AlMoSi (P3212, No. 153) by r2SCAN meta-GGA => spin polarization of the current (negative for minority spin) 0.00 %, minimum plasma energy ħω_p over all directions 2.43 eV, maximum plasma frequency over all directions 3.84 eV, resistivity–MFP product 18.0 10⁻¹⁶ Ω m², ρ × λ (best axis) 11.9 10⁻¹⁶ Ω m², resistivity–mean free path product along the least favorable axis 24.3 10⁻¹⁶ Ω m²
AlBe2Co3 (P-3m1, No. 164) by r2SCAN meta-GGA => spin polarization of the current (negative for minority spin) 0.00 %, minimum plasma energy ħω_p over all directions 5.16 eV, maximum plasma frequency over all directions 5.70 eV, resistivity–MFP product 8.0 10⁻¹⁶ Ω m², ρ × λ (best axis) 7.5 10⁻¹⁶ Ω m², resistivity–mean free path product along the least favorable axis 9.3 10⁻¹⁶ Ω m²
nickel disilicide (NiSi2) (Fm-3m, No. 225) by r2SCAN meta-GGA => spin polarization of the current (negative for minority spin) 0.00 %, minimum plasma energy ħω_p over all directions 5.46 eV, maximum plasma frequency over all directions 5.46 eV, resistivity–MFP product 13.6 10⁻¹⁶ Ω m², ρ × λ (best axis) 13.6 10⁻¹⁶ Ω m², resistivity–mean free path product along the least favorable axis 13.6 10⁻¹⁶ Ω m²
rhodium aluminide (RhAl) (Pnma, No. 62) by r2SCAN meta-GGA => spin polarization of the current (negative for minority spin) 0.00 %, minimum plasma energy ħω_p over all directions 4.75 eV, maximum plasma frequency over all directions 5.90 eV, resistivity–MFP product 12.1 10⁻¹⁶ Ω m², ρ × λ (best axis) 9.5 10⁻¹⁶ Ω m², resistivity–mean free path product along the least favorable axis 14.4 10⁻¹⁶ Ω m²
CsCl-type nickel monoaluminide by r2SCAN meta-GGA => spin polarization of the current (negative for minority spin) 0.00 %, minimum plasma energy ħω_p over all directions 7.35 eV, maximum plasma frequency over all directions 7.35 eV, resistivity–MFP product 7.3 10⁻¹⁶ Ω m², ρ × λ (best axis) 7.3 10⁻¹⁶ Ω m², resistivity–mean free path product along the least favorable axis 7.3 10⁻¹⁶ Ω m²
Al3Hf2Mn (R-3m, No. 166) by r2SCAN meta-GGA => spin polarization of the current (negative for minority spin) 0.00 %, minimum plasma energy ħω_p over all directions 1.89 eV, maximum plasma frequency over all directions 2.80 eV, resistivity–MFP product 23.6 10⁻¹⁶ Ω m², ρ × λ (best axis) 16.2 10⁻¹⁶ Ω m², resistivity–mean free path product along the least favorable axis 30.6 10⁻¹⁶ Ω m²
Ru4Si3 (Pnma) by r2SCAN meta-GGA => spin polarization of the current (negative for minority spin) 0.00 %, minimum plasma energy ħω_p over all directions 1.74 eV, maximum plasma frequency over all directions 3.62 eV, resistivity–MFP product 22.2 10⁻¹⁶ Ω m², ρ × λ (best axis) 13.6 10⁻¹⁶ Ω m², resistivity–mean free path product along the least favorable axis 49.5 10⁻¹⁶ Ω m²
Al3FeTa2 (P63/mmc, No. 194) by r2SCAN meta-GGA => spin polarization of the current (negative for minority spin) 0.00 %, minimum plasma energy ħω_p over all directions 2.57 eV, maximum plasma frequency over all directions 2.66 eV, resistivity–MFP product 25.7 10⁻¹⁶ Ω m², ρ × λ (best axis) 24.8 10⁻¹⁶ Ω m², resistivity–mean free path product along the least favorable axis 26.1 10⁻¹⁶ Ω m²
LaNi2Rh3 (P6/mmm) by r2SCAN meta-GGA => spin polarization of the current (negative for minority spin) 0.00 %, minimum plasma energy ħω_p over all directions 4.33 eV, maximum plasma frequency over all directions 4.84 eV, resistivity–MFP product 9.2 10⁻¹⁶ Ω m², ρ × λ (best axis) 9.1 10⁻¹⁶ Ω m², resistivity–mean free path product along the least favorable axis 9.6 10⁻¹⁶ Ω m²
ThCr2Si2-type Co2Si2Sm by r2SCAN meta-GGA => spin polarization of the current (negative for minority spin) 0.00 %, minimum plasma energy ħω_p over all directions 3.42 eV, maximum plasma frequency over all directions 5.12 eV, resistivity–MFP product 14.8 10⁻¹⁶ Ω m², ρ × λ (best axis) 10.5 10⁻¹⁶ Ω m², resistivity–mean free path product along the least favorable axis 18.5 10⁻¹⁶ Ω m²
Co3GaHfTa (Cmc21, No. 36) by r2SCAN meta-GGA => spin polarization of the current (negative for minority spin) 0.00 %, minimum plasma energy ħω_p over all directions 1.20 eV, maximum plasma frequency over all directions 1.89 eV, resistivity–MFP product 29.3 10⁻¹⁶ Ω m², ρ × λ (best axis) 19.8 10⁻¹⁶ Ω m², resistivity–mean free path product along the least favorable axis 40.1 10⁻¹⁶ Ω m²
AlCo4Ni5 (Cmmm, No. 65) by r2SCAN meta-GGA => spin polarization of the current (negative for minority spin) 58 %, minimum plasma energy ħω_p over all directions 4.20 eV, maximum plasma frequency over all directions 5.12 eV, resistivity–MFP product 10.8 10⁻¹⁶ Ω m², ρ × λ (best axis) 9.0 10⁻¹⁶ Ω m², resistivity–mean free path product along the least favorable axis 16.9 10⁻¹⁶ Ω m²
IrLaNi (Imma, No. 74) by r2SCAN meta-GGA => spin polarization of the current (negative for minority spin) 0.00 %, minimum plasma energy ħω_p over all directions 3.02 eV, maximum plasma frequency over all directions 3.68 eV, resistivity–MFP product 14.9 10⁻¹⁶ Ω m², ρ × λ (best axis) 13.3 10⁻¹⁶ Ω m², resistivity–mean free path product along the least favorable axis 19.1 10⁻¹⁶ Ω m²
AlFeNb (Imma, No. 74) by r2SCAN meta-GGA => spin polarization of the current (negative for minority spin) 0.00 %, minimum plasma energy ħω_p over all directions 1.84 eV, maximum plasma frequency over all directions 2.18 eV, resistivity–MFP product 26.0 10⁻¹⁶ Ω m², ρ × λ (best axis) 23.4 10⁻¹⁶ Ω m², resistivity–mean free path product along the least favorable axis 30.4 10⁻¹⁶ Ω m²
Al3CuSc2 (R-3m, No. 166) by r2SCAN meta-GGA => spin polarization of the current (negative for minority spin) 0.00 %, minimum plasma energy ħω_p over all directions 4.64 eV, maximum plasma frequency over all directions 5.10 eV, resistivity–MFP product 11.0 10⁻¹⁶ Ω m², ρ × λ (best axis) 9.6 10⁻¹⁶ Ω m², resistivity–mean free path product along the least favorable axis 12.0 10⁻¹⁶ Ω m²
Co2FeMn (P4/mmm, No. 123) by r2SCAN meta-GGA => spin polarization of the current (negative for minority spin) 89 %, minimum plasma energy ħω_p over all directions 4.42 eV, maximum plasma frequency over all directions 4.60 eV, resistivity–MFP product 14.9 10⁻¹⁶ Ω m², ρ × λ (best axis) 13.8 10⁻¹⁶ Ω m², resistivity–mean free path product along the least favorable axis 15.6 10⁻¹⁶ Ω m²
ZrCo2Si2 (P4/nmm) by r2SCAN meta-GGA => spin polarization of the current (negative for minority spin) 0.00 %, minimum plasma energy ħω_p over all directions 2.53 eV, maximum plasma frequency over all directions 4.01 eV, resistivity–MFP product 14.6 10⁻¹⁶ Ω m², ρ × λ (best axis) 12.0 10⁻¹⁶ Ω m², resistivity–mean free path product along the least favorable axis 25.9 10⁻¹⁶ Ω m²
Al3CuHfSc (R-3m, No. 166) by r2SCAN meta-GGA => spin polarization of the current (negative for minority spin) -14 %, minimum plasma energy ħω_p over all directions 3.40 eV, maximum plasma frequency over all directions 3.54 eV, resistivity–MFP product 16.5 10⁻¹⁶ Ω m², ρ × λ (best axis) 16.3 10⁻¹⁶ Ω m², resistivity–mean free path product along the least favorable axis 16.9 10⁻¹⁶ Ω m²
HfNi3 (I4/mmm) by r2SCAN meta-GGA => spin polarization of the current (negative for minority spin) 0.00 %, minimum plasma energy ħω_p over all directions 1.75 eV, maximum plasma frequency over all directions 3.42 eV, resistivity–MFP product 26.5 10⁻¹⁶ Ω m², ρ × λ (best axis) 20.7 10⁻¹⁶ Ω m², resistivity–mean free path product along the least favorable axis 60.3 10⁻¹⁶ Ω m²
LuHfCuAl3 (R3m) by r2SCAN meta-GGA => spin polarization of the current (negative for minority spin) -17 %, minimum plasma energy ħω_p over all directions 4.14 eV, maximum plasma frequency over all directions 4.38 eV, resistivity–MFP product 13.2 10⁻¹⁶ Ω m², ρ × λ (best axis) 12.1 10⁻¹⁶ Ω m², resistivity–mean free path product along the least favorable axis 13.8 10⁻¹⁶ Ω m²
Co2Ni4Ta3 (I4/mmm, No. 139) by r2SCAN meta-GGA => spin polarization of the current (negative for minority spin) 0.00 %, minimum plasma energy ħω_p over all directions 1.97 eV, maximum plasma frequency over all directions 3.35 eV, resistivity–MFP product 19.6 10⁻¹⁶ Ω m², ρ × λ (best axis) 15.0 10⁻¹⁶ Ω m², resistivity–mean free path product along the least favorable axis 51.7 10⁻¹⁶ Ω m²
Al3ReTa2 (P63/mmc, No. 194) by r2SCAN meta-GGA => spin polarization of the current (negative for minority spin) 0.00 %, minimum plasma energy ħω_p over all directions 2.45 eV, maximum plasma frequency over all directions 2.70 eV, resistivity–MFP product 27.1 10⁻¹⁶ Ω m², ρ × λ (best axis) 25.7 10⁻¹⁶ Ω m², resistivity–mean free path product along the least favorable axis 30.6 10⁻¹⁶ Ω m²
HfIr3 (P63/mmc, No. 194) by r2SCAN meta-GGA => spin polarization of the current (negative for minority spin) 0.00 %, minimum plasma energy ħω_p over all directions 4.57 eV, maximum plasma frequency over all directions 4.87 eV, resistivity–MFP product 10.9 10⁻¹⁶ Ω m², ρ × λ (best axis) 9.0 10⁻¹⁶ Ω m², resistivity–mean free path product along the least favorable axis 12.1 10⁻¹⁶ Ω m²
Al9Ir3Sc2 (C2/c, No. 15) by r2SCAN meta-GGA => spin polarization of the current (negative for minority spin) 0.00 %, minimum plasma energy ħω_p over all directions 2.24 eV, maximum plasma frequency over all directions 3.81 eV, resistivity–MFP product 21.9 10⁻¹⁶ Ω m², ρ × λ (best axis) 17.3 10⁻¹⁶ Ω m², resistivity–mean free path product along the least favorable axis 41.4 10⁻¹⁶ Ω m²